Computed values

Compound	Symmetry	Method	Result
CsCuH2	R-3m	r2SCAN shifted to the HSE06 gap	ordinary index no at 589 nm (E ⊥ c) 2.51; refractive index at 589 nm for light polarized along c 2.39
C28H12F4N4O2S2	P-1	r2SCAN+rVV10	per-atom electron population of the occupied C(2p) states 2.5; carbon 2p band centre (filled states only, valence band top at zero) -5.58 eV; per-atom electron population of the occupied H(1s) states 0.7; hydrogen 1s band centre (filled states only, valence band top at zero) -5.76 eV; per-atom electron population of the occupied O(2p) states 4.1; oxygen 2p band centre (filled states only, valence band top at zero) -4.60 eV
tetragonal MgCu₈	I4/mmm, No. 139	DFT (r2SCAN)	spectral reflectance R(λ) at 450 nm 55 %; spectral reflectance R(λ) at 550 nm 65 %; spectral reflectance R(λ) at 633 nm 82 %; spectral reflectance R(λ) at 650 nm 85 %
tetragonal ScIr₂Ga	P4/mmm, No. 123	DFT (r2SCAN)	per-atom electron population of the occupied Sc(3d) states 1.9; occupied Sc 3d band center relative to the Fermi level -3.30 eV; per-atom electron population of the occupied Ir(5d) states 8.1; occupied Ir 5d band center relative to the Fermi level -3.42 eV; per-atom electron population of the occupied Ga(4s) states 1.1; occupied Ga 4s band center relative to the Fermi level -8.38 eV
Nb2Ir2In	P4/mbm	DFT (r2SCAN)	Drude plasma energy ħΩ_p 3.77 eV; rms band velocity at the Fermi level 4.42 ×10⁵ m/s; figure of merit ρ0λ 16.2 ×10⁻¹⁶ Ω m²; minimum plasma energy ħω_p 3.63 eV; plasma frequency along the direction where it is highest 4.02 eV; ρλ along the most favorable axis 13.9 ×10⁻¹⁶ Ω m²
tetragonal Cs₂TeCl₄F₂	I4/mmm, No. 139	hybrid DFT (HSE06)	calculated band gap 3.43 eV
orthorhombic NaAg₃O₂	Ibam, No. 72	DFT (r2SCAN)	effective mass of electrons 1.10 mₑ
YbNiIr	Imma	DFT (r2SCAN)	unscreened free-electron (Drude) plasma energy 3.20 eV; smallest principal Drude plasma energy ħω_p 2.84 eV; lowest volume plasmon energy Ep 14.92 eV; plasmonic quality factor −ε1/ε2 at 633 nm 0.56; opaque-surface solar absorptance α_sol 35 %; luminous transmittance of a 10 nm thick film 26 %